Computed values

## amorphous Ta2O5 surface with OH at an areal density of 4.7 nm⁻², Ta atom (in C8H20N2OTa; bonded to 2 N and O, and to O of the surface) of the adsorbed product of the step O-Ta(NtBu)(NEt2)2* + H2O → O-Ta(NtBu)(NEt2)(OH)* + HNEt2 (earlier: Ta(NtBu)(NEt2)3 binds at O-H and loses NEt2 as HNEt2), coverage = 0.79/nm2
r2SCAN on r2SCAN+rVV10 geometries results
remark: one small patch, and a learned potential made the glass; the surface is metastable, as it has a lower form; the product may have lower forms
ground-state QTAIM charge of Ta: 2.52 e
final-state Bader charge of Ta, including the core-hole charge: 2.35 e
screening electrons gained by the adsorbate with the core hole (Bader count, which overstates charge transfer): 0.23

## single Ta impurity in carbon-doped silicon oxide (SiCOH) with 25% CH2 bridging, charge state q = 0, lowest-energy site per supercell, averaged over supercells
r2SCAN meta-GGA results
remark: the glass is a bond-switching model
Bader charge on the Ta atom: 1.92 e
net magnetic moment (spin): 1 Bohr magnetons